DFT results

When the fifth intermediate in the aqueous cleavage of the Si-N bond of Si(NHSiH3)3-NH2 (a cluster model of silicon nitride) by HF with H3PO4 (3 further explicit waters, etchant at 1 mol/L, its parts already together, associative path; at this point: adduct) is calculated with B3LYP-D4/C-PCM, the Si–N(leaving group) distance is 1.991 Å, the length of the new Si-F bond is 1.742 Å and the ∠(new bond, bond to LG) is 179 degrees.

When the fifth intermediate in the aqueous cleavage of the Si-N bond of Si(NH2)2F-NHSiH3 (a cluster model of silicon nitride) by acetic acid (3 further explicit waters, etchant at 1 mol/L, associative path; at this point: adduct) is calculated with B3LYP-D4/C-PCM, the Si–N(leaving group) distance is 1.923 Å.

When the third intermediate in the aqueous cleavage of the Si-N bond of SiF3-NHSiH3 (a cluster model of silicon nitride) by OH⁻ (3 further explicit waters, etchant at 1 mol/L, associative path; at this point: adduct) is calculated with B3LYP-D4/C-PCM, the Si–N(leaving group) distance is 2.086 Å, the length of the new Si-O bond is 1.587 Å and the ∠(new bond, bond to LG) is 91 degrees.

We ran B3LYP-D4/C-PCM on the first intermediate in the aqueous cleavage of the Si-N bond of Si(OH)3-NHSiH3 (a cluster model of silicon nitride) by NH2OH (by its O) (3 further explicit waters, etchant at 1 mol/L, associative path; at this point: adduct) and found that its Si–N(leaving group) distance is 2.002 Å.

We ran ωB97X-D3(BJ) on the reactant complex of the gas-phase reaction Si(CH3)2(N(CH3)2)2 + Si(OH)(OSiH3)3 → Si(CH3)2(N(CH3)2)(OSi(OSiH3)3) + HN(CH3)2 (singlet; second reactant: a molecular model of a lone silanol; surface modeled: silica) and found that its interatomic distance R(Si-N) for the bond cleaved during the reaction is 1.77 Å, its Si-N Mayer bond order (bond broken by the reaction) is 0.91, its interatomic distance R(H-O) for the bond cleaved during the reaction is 1.00 Å, its H-O Mayer bond order (bond broken by the reaction) is 0.84, its r_Si–O (bond formed during the reaction) is 3.73 Å and its Mayer bond order for the silicon–oxygen bond established in the course of the reaction is 0.00.

When the fifth transition state in the aqueous cleavage of the Si-N bond of Si(NH2)3-NH2 (a cluster model of silicon nitride) by HF with acetic acid (3 further explicit waters, etchant at 1 mol/L, its parts already together, associative path; at this point: H transfer) is calculated with B3LYP-D4/C-PCM, the Si–N(leaving group) distance is 1.966 Å and the magnitude of the imaginary wavenumber is 1019 cm⁻¹.

We ran ωB97X-D3(BJ) on the gas-phase reaction Si(CH3)3(N(CH3)2) + cyclo[OSiH2OSiH2OSiH2] → Si(CH3)3(OSiH2OSiH2OSiH2N(CH3)2) (second reactant: a molecular model of a siloxane ring of three Si; surface modeled: silica) and found that its reacting Si-N bond length in reactant 1 is 1.74 Å, its Mayer bond order (MBO) of the reactive Si–N bond in the first reactant is 1.07, its Hirshfeld charge q_Si in reactant 1 is 0.41 e, its second reactant's reacting Si–O bond length is 1.64 Å, its Si–O Mayer bond order in the second reactant (reacting bond) is 1.11 and its q(Si) (Hirshfeld, reacting atom of reactant 2) is 0.51 e.

When the third intermediate in the aqueous cleavage of the Si-N bond of Si(NH2)3-N(CH3)2 (a cluster model of SiCN) by water (helped by H3PO4) (3 further explicit waters, etchant at 1 mol/L, associative path; at this point: adduct) is calculated with B3LYP-D4/C-PCM, the Si–N(leaving group) distance is 2.018 Å.

We ran B3LYP-D4/C-PCM on the second transition state in the aqueous cleavage of the Si-N bond of SiH(OH)2-NHSiH3 (a cluster model of silicon nitride) by water (helped by H3PO4) (3 further explicit waters, etchant at 1 mol/L, associative path; at this point: H transfer) and found that its Si–N(leaving group) distance is 2.021 Å and its magnitude of the imaginary wavenumber is 690 cm⁻¹.

When the intermediate in the aqueous cleavage of the Si-N bond of Si(OH)3-NHSiH3 (a cluster model of silicon nitride) by HCl (3 further explicit waters, etchant at 1 mol/L, its parts already together, associative path; at this point: adduct) is calculated with B3LYP-D4/C-PCM, the Si–N(leaving group) distance is 1.902 Å, the length of the new Si-Cl bond is 2.405 Å and the ∠(new bond, bond to LG) is 180 degrees.

We ran B3LYP-D4/C-PCM on the second intermediate in the aqueous cleavage of the Si-N bond of Si(NH2)2F-NHSiH3 (a cluster model of silicon nitride) by HF with acetic acid (3 further explicit waters, etchant at 1 mol/L, its parts already together, associative path; at this point: adduct) and found that its Si–N(leaving group) distance is 1.708 Å.

We ran B3LYP-D4/C-PCM on the second transition state in the aqueous cleavage of the Si-N bond of Si(OSiH3)(NH2)2-NHSiH3 (a cluster model of silicon oxynitride) by HF (3 further explicit waters, etchant at 1 mol/L, associative path; at this point: Si-O forms and 2 H transfers) and found that its Si–N(leaving group) distance is 1.714 Å, its magnitude of the imaginary wavenumber is 64 cm⁻¹, its r(Si–O, forming) is 3.071 Å and its angle between the forming bond and the leaving-group bond is 171 degrees.